Computed values

a P vacancy with added H near the interface of pseudomorphic In0.5Ga0.5As on InP(001), 2.3 Å into the InP from interface 1; HSE06 hybrid DFT (remark: one site in one model; this method missed its lab check); Fermi-contact term A_iso for In-115, atom of highest spin density, q = -1 3721.8 MHz
a P vacancy near the interface of pseudomorphic In0.5Ga0.5P on GaAs(001), 3.5 Å into the In0.5Ga0.5P from interface 1, at a site bonded to 2 Ga + 2 In; HSE06 hybrid DFT (remark: one site in one model; this method missed its lab check); Fermi-contact term A_iso for In-115, atom of highest spin density, q = -2 2481.0 MHz